Si dangling bond back-bonded to three Si atoms near the SiO₂/Si(001) interface (model 3), 0.8 Å into the Si from interface 2, total charge 0, reaction: Si• + H2O → Si-OH + H by HISS (remark: one path at one site in one model; the bonds that change differ from those named; the released atom ends up bonded, not free; the reactants have a lower arrangement; the products have a lower arrangement; not checked against measurements) -> ΔE = E_final − E_initial -0.03 eV